A two-dimensional structure of rhombohedral Y2GeCl2 (#166) (3 layers) was studied in vdW-DF, where its ionization potential equals 4.24 eV. the trigonal ordered Cs0.5K0.5NaTe (10-10) surface (#164) (4.6 Å film) was studied in HSE12, where its ionization potential equals 3.61 eV. the monoclinic HfLa2CaO6 (010) surface (#14) (6.0 Å film) was studied in BEEF-vdW, where its ionization potential equals 5.37 eV. The (111) surface of Mg2RuH6 (Fm-3m) (3.8 Å film) was studied in TASK, where its ionization potential equals 5.23 eV. Within HISS, a sheet of GaSF is found to have an ionization potential of 9.78 eV. Within HSE, a (100) slab of orthorhombic calcium orthostannate (Ca2SnO4) (#55) (14.3 Å film) is found to have an ionization potential of 6.56 eV. the orthorhombic CuLaO3 (110) surface (#57) (7.6 Å film) was studied in GGA-PBEsol, where its ionization potential equals 4.23 eV. Within mBEEF, the orthorhombic Ga3NP2 (010) surface (#44) (5.5 Å film) is found to have an ionization potential of 6.00 eV. Within GGA-PBEsol, the (100) surface of Na4InBr5 (I4/m) (14.4 Å film) is found to have an ionization potential of 4.10 eV. Within GGA-PBEsol, the (100) surface of MgZn2SSe2 (I-4m2) (6.0 Å film) is found to have an ionization potential of 5.77 eV. Within HSE12s, the antifluorite dimagnesium carbide (111) surface (9.4 Å film) is found to have an ionization potential of 3.19 eV. the cubic FeSeS (001) surface (#198) (8.3 Å film) was studied in r2SCAN+rVV10, where its ionization potential equals 5.13 eV. Within GGA-PBEsol, the monoclinic BiAuMgTe3 (010) surface (#11) (8.8 Å film) is found to have an ionization potential of 5.20 eV. Within GGA-PBEsol, the lithium niobate-type magnesium metatitanate (11-20) surface (10.1 Å film) is found to have an ionization potential of 7.01 eV. the orthorhombic RbCs2I3 (100) surface (#71) (8.0 Å film) was studied in GGA-PBEsol, where its ionization potential equals 5.02 eV. the rhombohedral Ba2PI (11-20) surface (#166) (11.7 Å film) was studied in r²SCAN, where its ionization potential equals 3.11 eV. Within TM, a two-dimensional structure of RhPoBr is found to have an ionization potential of 5.11 eV. Within HSE, the orthorhombic GaB2As2Sb (100) surface (#44) (7.1 Å film) is found to have an ionization potential of 4.96 eV. Within HSE03, a (010) slab of monoclinic gadolinium niobate (GdNbO4) (#13) (10.9 Å film) is found to have an ionization potential of 7.87 eV. A two-dimensional structure of rhombohedral lithium hafnium chloride (Li2HfCl6) (#148) (1 layer) was studied in r2SCAN+D3(BJ)-ATM, where its ionization potential equals 8.52 eV. the trigonal ordered Sc0.25In0.25Al0.5N (11-20) surface (#156) (8.3 Å film) was studied in DFT-LDA, where its ionization potential equals 5.06 eV. the orthorhombic Co2CuSrF8 (010) surface (#65) (7.2 Å film) was studied in r²SCAN, where its ionization potential equals 5.78 eV. Within GAM, the monoclinic Yb2OS2 (010) surface (#14) (6.7 Å film) (remark: 4f levels left out) is found to have an ionization potential of 5.97 eV. the hexagonal BiCuSr (11-20) surface (#194) (9.2 Å film) was studied in DFT-LDA, where its ionization potential equals 3.89 eV. A sheet of Hf2ZrSe6 (C2/m) (1 layer) was studied in DFT-LDA, where its ionization potential equals 5.73 eV. The (010) surface of K2CuNbSe4 (Fddd) (16.7 Å film) was studied in r²SCAN, where its ionization potential equals 4.77 eV. the monoclinic Ga2S2Te (010) surface (#9) (13.9 Å film) was studied in HSEsol, where its ionization potential equals 6.10 eV. A sheet of BiNO4 (Aem2) (1 layer) was studied in r2SCAN+D3(BJ), where its ionization potential equals 8.58 eV. A two-dimensional structure of rhombohedral PtSnHfSe6 (#146) (1 layer) was studied in optB88-vdW, where its ionization potential equals 5.91 eV. Within HSE12s+SOC, the monoclinic AlGaSSe2 (010) surface (#9) (17.2 Å film) is found to have an ionization potential of 6.62 eV. The (100) surface of In2AlNAs2 (I-4m2) (4.0 Å film) was studied in HSE, where its ionization potential equals 5.13 eV. Within DFT-LDA, the trigonal PbLiRbCl6 (11-20) surface (#149) (9.9 Å film) is found to have an ionization potential of 6.73 eV.